DFT results

crystal & symmetry & functional & result \\
\hline
triclinic In$_{2}$ZnTeS$_{3}$ & P1, #1 & r2SCAN+rVV10 & G-modulus 19.4 GPa; elastic modulus 50.0 GPa; Poisson's ratio ν 0.29; crystal density 4.70 g cm⁻³; incompressibility K 38.9 GPa; elastic anisotropy index Aᵁ 1.9 \\
K2LiMoCl6 & R-3m & r2SCAN+U+rVV10 & ⟨V$_{Bader}$⟩(K) 22.6 Å^3; ⟨V$_{Bader}$⟩(Li) 3.4 Å^3; ⟨V$_{Bader}$⟩(Mo) 13.6 Å^3; ⟨V$_{Bader}$⟩(Cl) 30.5 Å^3 \\